First-principles data

| Crystal | Space group | System | Theory | Remark | Result |
|---|---|---|---|---|---|
| ω-Nb | - | - | DFT-PBEsol | - | average DOS within approximately ±0.2 eV of the Fermi level 0.942 states/eV per atom; ⟨vF⟩ 4.617 10⁵ m/s |
| YGaF6 | Fm-3m | - | DFT (LDA) | - | cell volume per atom 16.1 Å3/atom |
| VZn₅ | Cmmm, no. 65 | - | PET-OMat-S (machine-learned potential) | - | heat of formation 0.00 eV atom⁻¹ |
| rock-salt ScS | Fm3̄m, no. 225 | uniaxial strain ∥ [001]: -0.75% | PET-MAD-S 1.6 (machine-learned potential) | - | strain energy per atom 0.746 meV atom⁻¹; uniaxial stress σ (positive in tension) -1.825 GPa |
| InGa5B2As8 | R3m | - | DFT-r2SCAN | - | a 3.900 Å; c-axis lattice parameter 77.16 Å; theoretical density 5.315 g/cc; average nearest-neighbour interatomic distance 2.326 Å |
| Ag₂ZrP₂ | P3̄m1, no. 164 | - | DFT (LDA) | without LO-TO splitting | highest Γ-point phonon frequency 306 cm-1 |
| GaIn₄As₃P₂ | R3m, no. 160 | - | PBE0 | - | cell volume per atom 26.2 Å3/atom |
| TiTaNiAu | P4mm, no. 99 | - | SevenNet-l3i5 (machine-learned potential) | - | bulk modulus K 191 GPa |
| Ni2Ga2Si | P-3m1 | - | DFT (LDA) | - | min. optical phonon freq. at Γ (imag. as negative) 143.9 cm-1 |
| Ba₄MgZn | P4/mmm, no. 123 | - | DFT-r2SCAN | - | average DOS within approximately ±0.2 eV of the Fermi level 0.993 states/eV per atom |
| Ca₂SCl₂ | P3̄m1, no. 164 | - | optB88-vdW | - | cell volume per atom 25.4 Å3/atom |
| CsGaS₂ | R3̄m, no. 166 | - | WC | - | calculated minimum direct band gap 1.751 eV |
| TiTeSe | Cm | - | HSE06+D3(BJ) | - | cell volume per atom 22.5 Å3/atom |
| B20 RuSi | - | uniaxial strain ∥ [110]: +0.5% | DFT-r2SCAN | - | cell volume per atom 13.0 Å3/atom |
| Sn₄CdPbS₂Te₄ | Cm, no. 8 | - | DFT-PBEsol | doubtful: the gap is so narrow that the bands may be inverted | conduction-band effective mass 0.16 m_0 |
| Ge8SSe3Te4 | R-3m | - | DFT-HSE06 | doubtful: it includes the strain energy of another functional's geometry | heat of formation -0.07 eV atom⁻¹ |
| ScAlN₂ | P4/nmm, no. 129 | - | DFT-r2SCAN | - | min. optical phonon freq. at Γ (imag. as negative) 110.5 cm-1 |
| BaSnTe₂ | R3̄m, no. 166 | - | HSEsol | - | calculated minimum direct band gap 1.713 eV |
| IrRhCuSi | F4̄3m, no. 216 | - | DFT (LDA) | - | average DOS within approximately ±0.2 eV of the Fermi level 0.336 states/eV per atom; ⟨vF⟩ 6.358 10⁵ m/s |
| BeZn₃S₄ | P4̄m2, no. 115 | - | MACE-MPA-0+D3(BJ) (machine-learned potential) | - | elastic modulus C44 53.94 GPa; ν_VRH 0.307; isotropic aggregate VP 5.945 km s⁻¹; transverse sound velocity vt of the polycrystalline aggregate 3.137 km s⁻¹; θD from elastic constants 398.4 K |
| Zn2STe | P3m1 | +2% uniaxial strain along [11-20] | DFT-HSE06 | - | min. optical phonon freq. at Γ (imag. as negative) 36.85 cm-1 |
| hexagonal perovskite Ba₅Ta₄O₁₅ | - | under uniaxial strain of +1.6% in the [11̄00] direction, other dimensions fixed | PET-OMat-S (machine-learned potential) | without LO-TO splitting | highest Γ-point phonon frequency 823 cm-1 |
| AgYZn₄ | P6/mmm, no. 191 | - | DFT-PBEsol | - | cell volume per atom 17.0 Å3/atom |
| Cd₂Zn₂S₃Se | Cmm2, no. 35 | uniaxial strain ∥ [010]: +2.4% | DFT-PBEsol | - | strain energy per atom 2.579 meV atom⁻¹; uniaxial stress σ (positive in tension) 1.521 GPa |
| KNaSrSn | F4̄3m, no. 216 | - | PET-MAD-S 1.6 (machine-learned potential) | - | cell volume per atom 33.0 Å3/atom |
| La2InGaO6 | R-3 | - | WC | - | hole effective mass (harmonic mean over directions) 1.462 m_0 |
| B₂AsSb | R3m, no. 160 | - | DFT-r2SCAN | - | min. optical phonon freq. at Γ (imag. as negative) 85.01 cm-1 |
| Ca5Te3SSe | Cm | - | DFT-HSE06 | - | min. optical phonon freq. at Γ (imag. as negative) 63.79 cm-1 |
| Co3CuAl2 | P4mm | - | DFT-PBEsol | without LO-TO splitting | highest Γ-point phonon frequency 351 cm-1 |
| MgAlGaSnAs₄ | I4̄, no. 82 | at 2 gigapascals | DFT-r2SCAN | - | min. optical phonon freq. at Γ (imag. as negative) 73.00 cm-1 |
| Pb₃SeTe₂ | Immm, no. 71 | - | vdW-DF3-opt2 | - | calculated band gap 0.51 eV |
| GeSi10C | P3m1 | -3% biaxial strain in the (0001) plane | DFT-r2SCAN | - | strain energy per atom 25.08 meV atom⁻¹; average in-plane stress (σxx + σyy)/2 (tensile > 0) -7.464 GPa |